{"formula": "TiIr2", "sg": "Cmmm", "xc": "optB88-vdW", "average DOS within approximately ±0.2 eV of the Fermi level [states/eV per atom]": 0.612}
{"formula": "Ta2WSi2", "sg": "P4/mbm", "case": "(100) surface, 13.1 Å film", "xc": "PBEsol", "average DOS within approximately ±0.2 eV of the Fermi level [states/eV per atom]": 0.425}
{"formula": "IrNi₃B₂", "case": "(100)-oriented film, slab thickness ca. 11 Å, Miller indices {111} in the underlying cubic lattice, Pd substitution at the outermost Ir positions", "xc": "HSE06", "average DOS within approximately ±0.2 eV of the Fermi level [states/eV per atom]": 0.282}
{"formula": "LaZn₂GaAl", "case": "(100)-oriented film, approximately 10 Å in thickness, {100}-oriented with respect to the parent tetragonal axes", "xc": "HSE06", "average DOS within approximately ±0.2 eV of the Fermi level [states/eV per atom]": 0.465}
{"formula": "Sc3IrRh2Sn3", "sg": "P-62m", "case": "(10-10) surface, 12.8 Å film", "xc": "r²SCAN+SOC", "average DOS within approximately ±0.2 eV of the Fermi level [states/eV per atom]": 0.647}
{"formula": "Hf₂TiN", "sg": "Immm", "xc": "vdW-DF-cx", "average DOS within approximately ±0.2 eV of the Fermi level [states/eV per atom]": 0.621, "mean Fermi velocity ⟨vF⟩ [10⁵ m/s]": 3.241}
{"formula": "MgSc₂Zn", "sg": "P4/mmm", "case": "(110)-oriented surface, 9.4 Å thick film", "xc": "HISS", "average DOS within approximately ±0.2 eV of the Fermi level [states/eV per atom]": 0.816}
{"formula": "Co2Ge", "sg": "P4/nmm", "xc": "rev-vdW-DF2", "average DOS within approximately ±0.2 eV of the Fermi level [states/eV per atom]": 1.248, "spin polarization ratio near the Fermi energy [%]": -68.64, "maximum local spin moment [μB]": 1.008}
{"formula": "FeAu₄", "case": "(101)-oriented film, slab thickness ca. 8 Å, Miller indices {551} in the underlying cubic lattice, Hg substitution at the outermost Au positions", "xc": "PBEsol", "average DOS within approximately ±0.2 eV of the Fermi level [states/eV per atom]": 0.696, "spin polarization ratio near the Fermi energy [%]": -51.73, "maximum local spin moment [μB]": 2.959}
{"formula": "Mg₅Zn₄", "sg": "I4/mmm", "case": "(100)-oriented surface, 17.5 Å thick film", "xc": "r²SCAN+D3(BJ)-ATM", "average DOS within approximately ±0.2 eV of the Fermi level [states/eV per atom]": 0.366}
{"formula": "RuCuGa2", "sg": "P4/mmm", "case": "(110) surface, 6.6 Å film", "xc": "r2SCAN", "average DOS within approximately ±0.2 eV of the Fermi level [states/eV per atom]": 0.392}
{"formula": "Y₃Cu₂Al", "sg": "P4/mmm", "case": "(110)-oriented surface, 4.9 Å thick film", "xc": "HSE06", "average DOS within approximately ±0.2 eV of the Fermi level [states/eV per atom]": 0.809}
{"formula": "CaLa₄Zn₅", "sg": "P4/mmm", "xc": "vdW-DF2", "average DOS within approximately ±0.2 eV of the Fermi level [states/eV per atom]": 0.955}
{"formula": "Au₃Sn₂Bi₂", "sg": "C2/m", "case": "(110)-oriented surface, 8.1 Å thick film", "xc": "r2SCAN", "remark": "doubtful", "average DOS within approximately ±0.2 eV of the Fermi level [states/eV per atom]": 0.393}
{"formula": "IrIn₂", "sg": "Fm3̄m", "case": "(110)-oriented surface, 6.7 Å thick film", "xc": "v2-sregTM", "remark": "doubtful", "average DOS within approximately ±0.2 eV of the Fermi level [states/eV per atom]": 0.502}
{"formula": "ScNbRuRh", "sg": "F4̄3m", "case": "(110)-oriented surface, 6.7 Å thick film", "xc": "PBEsol", "average DOS within approximately ±0.2 eV of the Fermi level [states/eV per atom]": 0.762}
{"formula": "La₂AuAl₆Ge₄", "sg": "R3̄m", "case": "(101̄1)-oriented surface, 3.7 Å thick film", "xc": "GAM", "average DOS within approximately ±0.2 eV of the Fermi level [states/eV per atom]": 0.542}
{"formula": "Sc2IrAl", "sg": "P4/mmm", "xc": "HSEsol", "average DOS within approximately ±0.2 eV of the Fermi level [states/eV per atom]": 0.284, "mean Fermi velocity ⟨vF⟩ [10⁵ m/s]": 8.845}
{"formula": "CoAl₃", "sg": "P3̄m1", "xc": "BLYP", "average DOS within approximately ±0.2 eV of the Fermi level [states/eV per atom]": 0.585, "mean Fermi velocity ⟨vF⟩ [10⁵ m/s]": 4.229, "spin polarization ratio near the Fermi energy [%]": -16.75, "maximum local spin moment [μB]": 0.487}
{"formula": "HfTi₇N₄", "sg": "Imm2", "case": "(010)-oriented surface, 3.5 Å thick film", "xc": "r2SCAN", "average DOS within approximately ±0.2 eV of the Fermi level [states/eV per atom]": 0.850}
{"formula": "FeCo3Pd3", "sg": "Imm2", "case": "(100) surface, 6.6 Å film", "xc": "PBEsol", "average DOS within approximately ±0.2 eV of the Fermi level [states/eV per atom]": 1.033, "spin polarization ratio near the Fermi energy [%]": -69.46, "maximum local spin moment [μB]": 3.033}
{"formula": "Y₅CuIn₄", "sg": "P4/mmm", "case": "(110)-oriented surface, 9.9 Å thick film", "xc": "WC", "average DOS within approximately ±0.2 eV of the Fermi level [states/eV per atom]": 0.804}
{"formula": "WVO₄", "sg": "I4₁md", "case": "(110)-oriented surface, 7.1 Å thick film", "xc": "r2SCAN", "average DOS within approximately ±0.2 eV of the Fermi level [states/eV per atom]": 0.289}
{"formula": "PtCu₂", "sg": "P3̄m1", "case": "(112̄0)-oriented surface, 8.0 Å thick film", "xc": "LDA", "average DOS within approximately ±0.2 eV of the Fermi level [states/eV per atom]": 0.598}